Simulation summary

trigonal Mg5O6Zn (#157), shear strain of +0.75% between the [11-20] and [0001] directions by rigid-ion Morse (force field) -> E(ε) − E(0) 0.085 meV/atom, σ_shear 0.305 GPa